* Fe₆CSb₂ [P3̄m1]: r2SCAN meta-GGA crystal density 8.30 g/cc, E_compound − E_competing phases 198 meV per atom, cohesive energy per atom 4.32 eV per atom, N(E_F) 0.57 per eV per atom
* Mg3Mo2O6 [C2/c]: r²SCAN+U crystal density 5.06 g/cc, E_compound − E_competing phases 45 meV per atom
* Sr3YFeN4 [P-6c2]: r2SCAN meta-GGA crystal density 3.83 g/cc, E_compound − E_competing phases 339 meV per atom, cohesive energy per atom 4.43 eV per atom, N(E_F) 0.10 per eV per atom
* TiO₂-II, without spin polarization: r2SCAN meta-GGA crystal density 4.33 g/cc, cohesive energy per atom 6.77 eV per atom; vs lab value: TiO2 (columbite TiO2-II, Pbcn): density 4.33 g/cm³; TiO2 (phase not stated): cohesive energy 1913 kJ/mol (standard enthalpy of atomisation at 298 K)